Sb replacing Cd in Mg₃CdTe₄ (P4̄3m) (an ordered alloy) was studied in DFT-HSE06, where its dNN(Sb–Te) at q = -1 equals 2.98 Å and its Δr(Sb) from the lattice site, q = -1 equals 1.08 Å.